Calculated properties

r2SCAN+rVV10 predicts that Al12F48O12 (P-1) has a cell volume per atom of 11.7 Å³ per atom. r2SCAN+rVV10 predicts that Co2Zn3Sb4 (C2/m) has a cell volume per atom of 19.3 Å³ per atom. r²SCAN gives NiPd5 (P-3m1) a cell volume per atom of 14.4 Å³ per atom. r²SCAN predicts that O5RuSr2 (P4/mcc) has a cell volume per atom of 14.9 Å³ per atom. r²SCAN gives B3ReZr2 (Cmcm) a cell volume per atom of 11.9 Å³ per atom. r2SCAN+rVV10 gives Ge3S5 (C2/c) a cell volume per atom of 24.4 Å³ per atom. r²SCAN predicts that Y2MnNi2Si5 (Ibam) has a cell volume per atom of 15.0 Å³ per atom. r²SCAN gives LiFeAlH6 (P312) a cell volume per atom of 8.5 Å³ per atom. r²SCAN predicts that Mo2N3Sc (P31) has a cell volume per atom of 10.4 Å³ per atom. r²SCAN gives ReCo2Ir (Cmcm) a cell volume per atom of 12.4 Å³ per atom. HSE06 predicts that KBaTaReO6 (F-43m) has a cell volume per atom of 12.9 Å³ per atom. r²SCAN gives Ag2MgO2 (P-1) a cell volume per atom of 14.1 Å³ per atom.